DFT results

Rb₃Mg₂HgBi₃ (No. 67); r2SCAN+rVV10; B0 22 GPa
AuTaS₃ (No. 63); DFT-r2SCAN; net magnetic moment μ 0.00 μB/atom
KAgCoTe2 (Cccm); r2SCAN+rVV10; density 5.48 g/cc; E_hull (compound itself excluded from the hull) 60 meV atom⁻¹; crystal binding energy relative to isolated atoms 3.26 eV/atom
EuHgSnS₄ (No. 40); r2SCAN+rVV10; net magnetic moment μ 0.00 μB/atom
NaNi₂S₃ (No. 166); r2SCAN+rVV10; calculated band gap Eg 0.63 eV
SmAgGe (No. 186); DFT-PBE; mean atomic volume 22.3 A^3/atom
K₄BaU₃O₁₂ (No. 148); r2SCAN+rVV10; density 5.96 g/cc; E_hull (compound itself excluded from the hull) 31 meV atom⁻¹; crystal binding energy relative to isolated atoms 5.93 eV/atom
alpha-OsP4 (P21/c); r2SCAN+rVV10; B0 181 GPa
ZrCrB₄ (No. 191); DFT-r2SCAN; net magnetic moment μ 0.35 μB/atom
AuTl2 (Pnma); DFT-r2SCAN; density 12.51 g/cc; crystal binding energy relative to isolated atoms 2.56 eV/atom; density of states at the Fermi level 0.358 per eV per atom
BaSnAs₂ (No. 122); DFT-PBE; mean atomic volume 32.5 A^3/atom
CrI2 (R-3); r2SCAN+rVV10; density 5.30 g/cc; E_hull (compound itself excluded from the hull) 59 meV atom⁻¹; crystal binding energy relative to isolated atoms 2.75 eV/atom; density of states at the Fermi level 0.86 per eV per atom [measured: CrI2 (phase not stated): density = 5.1 g/cm³ (298 K), cohesive energy = 2.65 eV per atom (heats of formation)]
AsCl₅ (No. 59); DFT-r2SCAN; mean atomic volume 30.0 A^3/atom
K₂FeO(PO₄) (No. 4); r2SCAN+U; mean atomic volume 16.4 A^3/atom
La2OsC2 (Pnma); DFT-r2SCAN; density 8.67 g/cc; crystal binding energy relative to isolated atoms 6.58 eV/atom; density of states at the Fermi level 0.47 per eV per atom
CuMnF₄ (No. 140); DFT-r2SCAN; maximum atomic magnetic moment μ_max 4.34 Bohr magnetons; μ0M 0.70 T; ferromagnetic stabilization energy relative to the lowest competing magnetic order -48 meV per magnetic atom
MgZrN2 (R-3m); DFT-HSE06; mean atomic volume 11.4 A^3/atom
Cu₂CoF₉ (No. 164); a test of r2SCAN+U's magnetic order (no splitting calculated); HSE06-calculated average altermagnetic (AM) splitting of opposite-spin bands 0.000 eV
UO₂(OH)₂ (No. 41); r2SCAN+rVV10; calculated band gap Eg 2.64 eV
PbSnS2 (Pmc21); DFT-r2SCAN; density 6.21 g/cc; E_hull (compound itself excluded from the hull) -1 meV atom⁻¹; crystal binding energy relative to isolated atoms 3.57 eV/atom [measured: PbSnS2 (teallite, Pnma): density = 6.36 g/cm³ (measured specific gravity)]
RuReO₄ (No. 12); DFT-r2SCAN; formation energy from the elements -1.44 eV/atom
CoTiCl₅ (No. 12); r2SCAN+U+rVV10; mean atomic volume 22.7 A^3/atom
GaTaO₄ (No. 112); r2SCAN+rVV10; formation energy from the elements -2.43 eV/atom
Ni₂FeO₂(BO₃) (No. 55); DFT-r2SCAN; density 5.23 g/cc; E_hull (compound itself excluded from the hull) -8 meV atom⁻¹; crystal binding energy relative to isolated atoms 5.55 eV/atom [measured: density = 5.19 g/cm³ (bonaccordite, calculated from X-ray cell)]